Simulation summary

Within rev-vdW-DF2, SiF adsorbed on Mo(110) (remark: this method missed its lab check) is found to have a formation energy relative to HF(g), SiH$_4$(g) and H$_2$(g) of -2.66 eV.